DFT results

Compound  Case  Method  Remark  Energy of molecular adsorption, with negative values meaning bound [eV]
amorphous SiO₂ surface bearing 4.1 OH groups per nm²  phenylphosphonic acid adsorbed, lateral cell area: 1.45 nm²  r2SCAN+rVV10  not checked against measurements; one patch of a glass that a learned potential made; the slab has a lower form  -1.68
bare TiN(100)  ethanethiol adsorbed, 1.16 nm² cell  RPBE//r2SCAN+rVV10  not checked against measurements  0.04
amorphous TiO2 with 4.1 OH per nm²  MoCl5 adsorbed on a full inhibitor layer of aniline (bound by aniline + OH* → C6H6N* + H2O; 2.7 per nm²), 1.46 nm² cell  rev-vdW-DF2//r2SCAN+rVV10  not checked against measurements; includes a rearrangement of the surface; its electronic state is in doubt; one patch of a glass that a learned potential made  -1.17
bare Cu(111) surface  tricarbonyl(trimethylenemethane)ruthenium adsorbed on a full inhibitor layer of methanethiol (bound by MeSH → CH3S* + ½ H2; 6.1 per nm²), less one molecule per cell,, lateral cell area: 1.48 nm²  r2SCAN+rVV10  not checked against measurements  -0.82
bare Ru(0001) surface  tris(dimethylamino)silane adsorbed, lateral cell area: 1.01 nm²  RPBE//r2SCAN+rVV10  not checked against measurements  1.34
bare W(110) surface  HfCl4 adsorbed on a full inhibitor layer of 2,2,6,6-tetramethyl-3,5-heptanedione (enol) (bound by Hthd → C11H19O2* + ½ H2; 1.3 per nm²), less one molecule per cell,, lateral cell area: 1.48 nm²  rev-vdW-DF2//r2SCAN+rVV10  not checked against measurements  -2.91
amorphous Al₂O₃ surface bearing 7.2 OH groups per nm²  bis(tert-butylimido)bis(dimethylamido)molybdenum adsorbed on a full inhibitor layer of butylphosphonic acid (bound by BuPO3H2 + OH* → PC4H10O3* + H2O; 5.4 per nm²), less one molecule per cell,, lateral cell area: 1.11 nm²  ωB97M-V//r2SCAN+rVV10  not checked against measurements; crowded by its periodic images; one patch of a glass that a learned potential made; the reference layer relaxed to a lower form; the slab has a lower form  -1.07
a-WO₃ surface (4.1 OH nm⁻²) representing the native oxide of tungsten  dicarbonyl(cyclopentadienyl)(ethyl)ruthenium adsorbed, lateral cell area: 1.46 nm²  rev-vdW-DF2//r2SCAN+rVV10  not checked against measurements; one patch of a glass that a learned potential made  -0.66
amorphous Ta2O5 with 4.7 OH per nm², carrying the product of O-H* + MoF6 → O-MoF5* + HF  H2 adsorbed, 1.27 nm² cell  r2SCAN+rVV10  not checked against measurements; one patch of a glass that a learned potential made; the precursor's own reaction is doubtful; the slab has a lower form  -0.08
bare Co(0001)  MoO2Cl2 adsorbed on a full inhibitor layer of aniline (bound by aniline → C6H6N* + ½ H2; 2.0 per nm²), 1.47 nm² cell  rev-vdW-DF2//r2SCAN+rVV10  not checked against measurements; the inhibitors move aside, over an unknown barrier  -1.35
amorphous HfO₂ surface bearing 6.7 OH groups per nm²  tetrakis(dimethylamido)hafnium adsorbed on a full inhibitor layer of butanethiol (bound by BuSH + OH* → C4H9S* + H2O; 3.3 per nm²), lateral cell area: 1.19 nm²  rev-vdW-DF2//r2SCAN+rVV10  not checked against measurements; one patch of a glass that a learned potential made  -0.77
amorphous Si3N4 with 4.3 NH2 and 4.3 NH per nm²  (tert-butyl)(dimethylamino)dimethylsilane adsorbed, 1.16 nm² cell  ωB97M-V//r2SCAN+rVV10  not checked against measurements; one patch of a glass that a learned potential made; the slab has a lower form  -0.80
4H-SiC(0001) with 1 ML of H (one atop each surface Si)  RuO4 adsorbed, lateral cell area: 0.98 nm²  r2SCAN+rVV10  not checked against measurements; on the hexagonally stacked one of this polytype's two terraces  -0.28
bare Ta(110) surface  aniline adsorbed, lateral cell area: 1.23 nm²  r2SCAN+rVV10  -  -3.91
bare Mo(110) surface  MoO2Cl2 adsorbed on a full inhibitor layer of butyl(dimethylamino)dimethylsilane (bound by SiMe2(nBu)(NMe2) → SiC8H20N* + ½ H2; 2.0 per nm²), less one molecule per cell,, lateral cell area: 1.54 nm²  rev-vdW-DF2//r2SCAN+rVV10  not checked against measurements  -4.57
H/Si(100)-(2×1) at one H per dimer atom  tricarbonyl(cycloheptatriene)molybdenum adsorbed, lateral cell area: 1.18 nm²  optB88-vdW//r2SCAN+rVV10  not checked against measurements  -0.71
AlN(0001) with 0.75 ML NH₂ + 0.25 ML NH₃ on the surface Al atoms  ethanol adsorbed, lateral cell area: 1.00 nm²  ωB97M-V//r2SCAN+rVV10  not checked against measurements; the polar slab has an unscreened field  -0.46